At the r2SCAN level, cleavage along the (100) plane of hafnium dioxide [P21/c, No. 14] (monoclinic baddeleyite phase, a < b < c, β = 100°, cleaved between atomic layers 0.72 Å apart, both surfaces O-terminated) (remark: on a k-mesh that may miss the band edges) shows a calculated bandgap at a rigid opening displacement of 1.4 Å of 3.33 eV, a calculated bandgap at a rigid opening displacement of 1.9 Å of 3.30 eV, a calculated bandgap at a rigid opening displacement of 2.6 Å of 3.27 eV and a calculated bandgap at a rigid opening displacement of 3.6 Å of 3.24 eV.

According to ωB97X-D3(BJ), gaseous SnMeF3⁻ (doublet, anion of: trifluoro(methyl)tin) has a charge on the Sn atom from Hirshfeld population analysis (HPA) of 0.39 e, a total Hirshfeld charge of the methyl group of -0.19 e, a lowest Hirshfeld partial charge on any F atom of -0.41 e, a most positive fluorine Hirshfeld atomic charge of -0.37 e, a Hirshfeld atomic spin population of tin of 0.63 and a spin population on the CH₃ ligand from Hirshfeld analysis of 0.11.

At the optB88-vdW//r²SCAN+rVV10 level, the reaction [C4H9S]* + Hf(OiPr)4 → OiPr* + [C4H9S]Hf(OiPr)3* (Hf(OiPr)4 = tetraisopropoxohafnium) at a full inhibitor layer of butanethiol (bound by BuSH → C4H9S* + ½ H2; 6.1 per nm²) on bare Cu(111) (1.48 nm² cell) (remark: not checked against measurements; a product has no bond to the surface, and might desorb; a surface atom is drawn up, over an unknown barrier; the separated products may be too high) shows a reaction energy between isolated reactants and isolated products of 4.15 eV.

According to r²SCAN+rVV10, the reaction O-H* + O-ZnEt* → (O)2Zn* + C2H6 (later ligand exchange; following O-H* + ZnEt2 → O-ZnEt* + C2H6; the grafted Zn is bonded to one O and one OH of the surface) on hydroxylated wurtzite ZnO(0001) surface with a bridging OH density of 5.6 nm⁻² (periodic surface cell, 1.08 nm²) (remark: the polar slab has an unscreened field) has a R(H-C) in the transition-state geometry, new bond of 1.31 Å, a R(Zn-O) in the transition-state geometry, new bond of 2.50 Å, a R(O-H) in the transition-state geometry, bond broken of 1.37 Å, a R(Zn-C) in the transition-state geometry, bond broken of 2.19 Å and a lower bound on ν‡ (imaginary mode, absolute value) of 1038 1/cm.

According to HSE06 on r²SCAN geometries, an In atom (bonded to 5 O; to 4 O without the defect; 2.20 Å from the defect) at an O vacancy (charge +2; the missing O was bonded to 3 In and 1 Zn; nearest metals In at 2.2 Å, In at 2.4 Å, Zn at 2.5 Å, In at 2.5 Å and Zn at 3.1 Å) in am-InGaZnO4 (remark: such values missed their lab check, which had only other elements; a learned potential made the glass) has a ¹¹⁵In nuclear quadrupole coupling constant (C_Q) of 270 MHz.

According to r²SCAN with HSE06 band edges, an Al substitutional on Zr in hafnium zirconate [P21, No. 4] (alloy with ordered site occupancies) (remark: this method missed its lab check on levels) has a zero-phonon energy for electron capture at a centre of charge 0 of 4.61 eV, a Franck–Condon shift for electron capture at charge 0 of 1.29 eV, an average phonon energy ⟨ħω⟩ for electron trapping at a defect of charge 0 of 54 meV, a Huang–Rhys factor S (lower bound, electron capture, q = 0) of 23.8, a classical electron capture barrier for charge state 0 of 2.14 eV and a spectral width of the emission at room temperature (e⁻ capture, initial q = 0) of 0.70 eV.

At the LC-ωPBE-D3(BJ)/SMD//B3LYP-D4 level, the aqueous cleavage of the Si-O bond of Si(CH3)2(OH)-OSiH3 (a cluster model of a low-k organosilicate) by F⁻ (3 further explicit waters, etchant at 1 mol/L, associative path) (remark: this method missed its lab check) shows a Gibbs energy change ΔG for forming the prereaction complex from the separated reactants at 25 °C of 30.7 kJ/mol, a ΔG_TS1 relative to the sum of the isolated reactants (Si–F bond making, T = 25 °C) of 76.6 kJ/mol, a ΔG(separated reactants → intermediate adduct) at 25 °C of 73.9 kJ/mol, a Gibbs energy of the Si–O cleavage transition state (TS2) at 25 °C measured from the reactants at infinite separation of 88.5 kJ/mol and a relative free energy of the product complex (PC) at 25 °C, with the sum of the isolated reactants set to zero of 46.2 kJ/mol.

At the r²SCAN+rVV10//rev-vdW-DF2 level, CH3CH* → CH3C* + H* on Ni(111) (remark: the same calculation in rev-vdW-DF2 missed its lab check) shows an activation barrier relative to the adsorbed reactant of 0.22 eV.

At the r2SCAN level, carbon at a Σ7 (0001) twist boundary in hexagonal close-packed ruthenium (interstitial, 0.75 solute atoms/nm²) (remark: the solute changed the boundary's structure) shows a nearest-neighbor C-Ru distance (shortest) of 2.04 Å, a q_Bader(C solute) of -0.87 e and an expansion normal to the boundary relative to the clean boundary of 0.05 Å.

At the r²SCAN with a full core hole level, an O atom (neighbours Ga at 1.84 Å (which has 4 O), Ga at 1.93 Å (5 O), In at 2.10 Å (5 O), Zn at 2.30 Å (5 O)) in amorphous In-Ga-Zn oxide (In:Ga:Zn = 1:2:1) (defect-free, quenched sample 1, 1 eV broadening, energy scale calibrated to ZnO's measured peak) (remark: not checked against measurements; a learned potential made the glass) shows an O K-edge XANES peak height (absolute cross section, peak 1 of 2) of 1.28 Mb and a σ_abs at O K-edge peak 2 of 2 of 1.13 Mb.

At the r²SCAN+rVV10 level, the reaction C2H4(g) → C2H4* (addition to dangling bonds; one C atom bonds to each site) at the two atoms of one dimer (bare Si and bare Si) on clean Si(001) 2×1 (periodic surface cell, 2.36 nm²) (remark: not checked against measurements) shows a reactant adsorption energy (negative if bound) of -0.86 eV and a reaction energy relative to the separated reactants of -2.34 eV.

According to RPBE//rev-vdW-DF2, the dissociation of adsorbed CHNH to adsorbed CNH and H on Sc/Si-terminated ScSi(010) (unit cell with c < a < b) has an activation barrier relative to the adsorbed reactant of 0.90 eV.

According to r2SCAN, an In atom (bonded to 6 O at 2.11 to 2.25 Å) in amorphous In-Zn oxide (In:Zn = 1:2) (defect-free, quenched sample 1) (remark: such values missed their lab check, which had only other elements; a learned potential made the glass) has a ¹¹⁵In nuclear quadrupole coupling constant (C_Q) of -171 MHz and an EFG asymmetry parameter η of 0.26.

According to r²SCAN with half a core hole, a hydroxyl's O at interstitial H (charge +1) in amorphous mixed oxide of indium, gallium and zinc in the atomic proportions 1:1:4 (remark: such values missed their lab check; a learned potential made the glass; some sites include a lasting rearrangement of the glass) has a standard deviation (1σ) of the O K-edge absorption centroid shift over 15 sites of 0.25 eV, a first-moment (centroid) shift ΔE of the O K-edge absorption versus the same atom in the defect-free host, mean for the 3 sites coordinated to 1 Ga and 2 Zn of 1.42 eV, a first-moment (centroid) shift ΔE of the O K-edge absorption versus the same atom in the defect-free host, mean for the 4 sites coordinated to 1 In and 2 Zn of 1.50 eV and a shift of the centroid of the O K-edge absorption (relative to the same atom without the defect, mean over the 3 sites where it's bonded to 3 Zn) of 1.25 eV.

According to harmonic transition-state theory on r²SCAN+rVV10//rev-vdW-DF2, the reaction cyclo[CH(CH2CH3)CH2CH2CH2CH2]* → cyclo[C(CH2CH3)CH2CH2CH2CH2]* + H* on Si-terminated IrSi(011) (axes b < a < c) (remark: the same calculation in rev-vdW-DF2 missed its lab check on barriers) has a log10(k1/s⁻¹), forward step, T = 200 °C of 1.9, a log10(k1/s⁻¹), forward step, T = 300 °C of 3.7, a log10(k1/s⁻¹), forward step, T = 400 °C of 5.0, a log10 of the reverse rate constant in s⁻¹ at 300 °C, per site at unit coverages of -1.5 and a log10 of the fraction of gas-phase collisions with the surface that lead to reaction at 300 °C of -6.7.

According to r²SCAN+rVV10//rev-vdW-DF2, CH3C(O)2CHC(CH2)O* → CH3C(O)2CHC(CH)O* + H* on Mo(110) (remark: not checked against measurements) has a reaction energy at infinite separation of the adsorbed species of -0.20 eV.

According to LC-ωPBE-D3(BJ)/SMD//B3LYP-D4, the wet-etch step in which HCl in water breaks the Sn-O bond of the SnO2 cluster model Sn(OH)3-OSn(OH)3 (microsolvated by 3 additional H2O, c(preassociated etchant) = 1 mol/L, entering ligand first adds to the metal center) (remark: this method missed its lab check; includes the metal's uptake of water; the metal may hold too few waters; forms with a further bridge, which can be much lower, were left out) has a Gibbs energy change ΔG for forming the prereaction complex from the separated reactants at 25 °C of -92.5 kJ/mol, a Gibbs free energy difference ΔG at 25 °C of transition state 1 (Sn-Cl formation accompanied by H transfer) with respect to the sum of the isolated reactants of -67.1 kJ/mol, a ΔG of the intermediate vs. separated reactants (bond intact, new ligand other than H2O on the metal, 25 °C) of -130.4 kJ/mol, a Gibbs energy of the Sn–O cleavage transition state (TS2) at 25 °C measured from the reactants at infinite separation of -82.1 kJ/mol and a relative free energy of the product complex (PC) at 25 °C, with the sum of the isolated reactants set to zero of -100.0 kJ/mol.

According to RPBE on r²SCAN+rVV10 geometries, the Al(111)/w-Al0.67Sc0.33N(0001)/Al(111) capacitor in short circuit (8 cation planes thick, ordered alloy with zigzag chains of the rarer cation, fcc Al strained to fit the film, abrupt single-domain model, with 1/3 F added for each outermost cation at its top interface, polarized away from the top interface) (remark: the same calculation in HSE06 missed its lab check; an electrode reconstructed) has an electron barrier height for polarization directed away from the interface of 1.53 eV, an electron injection barrier at the electrode to which the polarization points of 0.87 eV, a hole injection barrier at the electrode from which the polarization points away of 1.25 eV and a Schottky barrier for holes ΦBp (P toward the contact) of 1.92 eV.

According to B2GP-PLYP-D3(BJ)//ωB97X-D3(BJ), gaseous SeHF (name: fluorohydridoselenium) (remark: not checked against measurements) has a vertical ionization potential of 9.88 eV, an adiabatic ionisation potential (AIP) of 9.79 eV, an EA_v of 0.08 eV and an anion vertical detachment energy of 2.58 eV.

At the HSE06 level, one F atom replacing one O atom in amorphous In-Ga oxide (In:Ga atomic ratio 1:5) (per-site values, averaged) (remark: a learned potential made the glass; not checked against measurements; some of its traps are shallow in r2SCAN, and may ionise in a larger cell) shows a transition level ε(1+/1-) measured down from the CBM of -0.39 eV.

At the r²SCAN molecular dynamics level, the recoil ejection of Si from the surface of bare p(2×2)-reconstructed Si0.5Ge0.5(100) surface with buckled dimers (kick 25° from the outward normal at a random open azimuth to the Si atom, which has 3 Si-Ge bonds to the surface and lies 0.88 Å below the highest atom, 1.22 nm² cell at 0 K) (remark: not checked against measurements) shows an outward E_kin of Si after escape (estimate for 6.818 eV recoil) of 0.23 eV and an outward E_kin of Si after escape (estimate for 9.511 eV recoil) of 2.62 eV.

At the HSE06-D3(BJ)//r²SCAN+rVV10 level, the reaction O-H* + MoOCl4 → O-MoOCl3* + HCl on α-cristobalite SiO2(101) with 4.9 single silanols per nm² (1.63 nm² cell) (remark: r2SCAN+rVV10 missed its lab check on barriers; a lower path may exist) shows an ETS − EIS, with the adsorbed state as initial state (IS) of 0.81 eV and a transition-state energy relative to the separated reactants of -0.19 eV.

According to optB88-vdW//rev-vdW-DF2, Ti(CH3CH(CH3)O)(NH3)(ad) → Ti(NH3)(ad) + CH3CH(CH3)O(ad) on TiN(100) (N/Ti termination) (remark: this method puts whole depositions too far uphill) has a reaction energy at infinite separation of the adsorbed species of 1.33 eV.

At the HSE06 level, interstitial O2 in a-InGaZnO with In:Ga:Zn = 4:1:1 (adjacent to a void, where the 0 charge state is a spin-triplet O2 molecule with one O coordinated to In at 2.49 Å and the other to no cation, EF at the conduction band edge, with respect to gaseous O2) (remark: a learned potential made the glass; not checked against measurements, and a related check on crystals missed; without dispersion; one site in one model; includes a lasting rearrangement of the glass) shows an E^f (q = -1) of 0.87 eV.